{"formula": "bixbyite In2O3", "sg": "Ia-3", "case": "Mg on In's site next to Zn on In's site, charge -1, spin 1/2, on the In site with 6 O at a mean 2.18 Å and the In site with 6 O at a mean 2.19 Å, about C1 symmetry, nucleus: O with 2 In at 2.17 to 2.26 Å and 1 Mg at 2.18 Å, with the most spin", "xc": "HSE", "remark": "this charge is never the stable one", "isotropic part of the ¹⁷O hyperfine tensor [MHz]": -47.3, "anisotropic ¹⁷O hyperfine coupling constant b (A∥ = a + 2b) [MHz]": -127, "¹⁷O quadrupolar coupling constant C_Q [MHz]": -14.1, "EFG asymmetry parameter η": 0.16, "net spin within the atom's Voronoi cell [electrons]": 0.861, "s-projected spin magnetization within the atom's PAW sphere [electrons]": 0.012}
{"formula": "monoclinic gallium oxide", "case": "Fe_Ga–Mg_Ga complex, charge +1, spin 3/2, on the Ga site with 6 O at a mean 2.00 Å and the Ga site with 6 O at a mean 2.00 Å, about C1 symmetry, nucleus: O with 1 Fe at 1.75 Å, 1 Ga at 1.92 Å and 1 Mg at 2.17 Å, 1.75 Å from the atom with the most spin", "xc": "HSE", "remark": "the ground state is unsure", "isotropic part of the ¹⁷O hyperfine tensor [MHz]": -10.9, "anisotropic ¹⁷O hyperfine coupling constant b (A∥ = a + 2b) [MHz]": 10.3, "¹⁷O quadrupolar coupling constant C_Q [MHz]": -7.14, "EFG asymmetry parameter η": 0.23, "net spin within the atom's Voronoi cell [electrons]": 0.153, "s-projected spin magnetization within the atom's PAW sphere [electrons]": 0.004}
{"formula": "corundum (alumina)", "case": "Ca_Al–Cl_O complex, charge +1, spin 1/2, about C1 symmetry, nucleus: O with 3 Al at 1.85 to 1.94 Å, 1 Ca at 2.09 Å and 1 O at 2.09 Å, 2.09 Å from the atom with the most spin", "xc": "DD-PBE0 on HSE06 geometries", "isotropic part of the ¹⁷O hyperfine tensor [MHz]": -87.4, "anisotropic ¹⁷O hyperfine coupling constant b (A∥ = a + 2b) [MHz]": -68.1, "¹⁷O quadrupolar coupling constant C_Q [MHz]": -6.13, "net spin within the atom's Voronoi cell [electrons]": 0.401}
{"formula": "tetragonal strontium titanate", "sg": "I4/mcm, No. 140", "case": "Tc_Ti defect, charge -1, spin 1, about C2h symmetry, nucleus: O with 2 Ti at 1.91 to 2.00 Å and 2 Sr at 2.65 to 2.71 Å, 4.42 Å from the atom with the most spin, mean of 4 alike", "xc": "PBEsol on HSE06 geometries", "remark": "some of the distortion may be the host's own", "isotropic part of the ¹⁷O hyperfine tensor [MHz]": -0.23, "anisotropic ¹⁷O hyperfine coupling constant b (A∥ = a + 2b) [MHz]": -0.22, "¹⁷O quadrupolar coupling constant C_Q [MHz]": -0.51, "net spin within the atom's Voronoi cell [electrons]": 0.001}